We ran GGA-PBEsol on hexagonal Br3RbV (space group P63/mmc) (-1.5% uniaxial strain along [1-100]) and found that its magnetization M is 0.60 Bohr magnetons per atom.